DFT-r2SCAN run on ScMnPt2 (P4/mmm), Mo substituting for Mn, 1 in 8 finished: DOS within ~0.4 eV of EF = 0.341 states/eV per atom, spin polarization around the Fermi energy = -54.68 %, maximum site-projected spin moment = 4.158 μB